DFT results

DFT-r2SCAN gives Ag-doped Ir Σ5 (310)[001] symmetric tilt grain boundary (fcc) (solute on the Ir site 2.3 Å away from the interface plane, boundary area of 0.94 nm² per solute atom) (remark: this method missed its lab check) a segregation energy from a substitutional site in bulk Ir (negative if bound) of -0.08 eV.
DFT-r2SCAN gives Mo at the Ir(111)/α-quartz SiO$_{2}$(0001) coincidence interface with O-terminated SiO$_{2}$ (substitution at the most open Ir site, coverage one solute per 0.83 nm², 13 and 4 surface cells matched, relative rotation 13.9°, SiO$_{2}$ strained -0.4% and -0.4%) (remark: not checked against measurements; an idealized interface, with no sites tried inside the SiO2; the partner has distorted) a segregation energy from a substitutional site in bulk Ir (negative if bound) of 0.20 eV.